NbIr(110) (P4/mmm)/TiW(100) (Fd-3m) [bcc (100)] interface | r2SCAN+rVV10 | interfacial work of separation: 4.90 J/m^2 | minimum distance across the interface d_min: 2.46 Å | Φ(NbIr) − Φ(TiW): 0.76 eV
ThO2(111) with a RuAl(110) overlayer | r2SCAN+rVV10 (remark: this method failed a lab check: a work of adhesion's change between two substrates) | interfacial work of separation: 1.38 J/m^2 | work of adhesion Wad (at most 2γ_metal): 1.38 J/m^2 | equilibrium wetting angle θeq: 119 deg
SrSnO3/BaGe0.5Zr0.5O3, (001) orientation, at the in-plane lattice constant of GdScO3 | a dielectric-dependent hybrid with spin–orbit coupling (remark: this method failed a lab check: barrier for electrons) | CBO (BaGe0.5Zr0.5O3 − SrSnO3): 1.987 eV
HfNi2Si2/β-Ga2O3(100) interface | DFT (r2SCAN) | interfacial energy σ: -0.66 J/m^2
AgAlSe2(101) (I-42d) on a CuInSe2(101) (I-42d) substrate, fit 4 | r2SCAN+rVV10 (remark: this method missed its lab check) | VBO (AgAlSe2 − CuInSe2): -0.81 eV | CBO (AgAlSe2 − CuInSe2): 0.95 eV
VB(111) with a Fe(110) overlayer | r2SCAN+rVV10 | interfacial work of separation: 4.85 J/m^2 | work of adhesion Wad (at most 2γ_metal): 4.85 J/m^2 | equilibrium wetting angle θeq: 45 deg | interface distance d_int: 1.64 Å
CrB(010) (Cmcm)/LaSb(100) (Fm-3m) interface | r2SCAN+rVV10 | interfacial work of separation: 2.41 J/m^2 | minimum distance across the interface d_min: 2.41 Å | Φ(CrB) − Φ(LaSb): 0.30 eV
NbNi3 on AlSb(110) | r2SCAN with HSE06 band edges (remark: this method failed its lab check) | Schottky barrier Φn: 1.43 eV | Schottky barrier Φp: 0.15 eV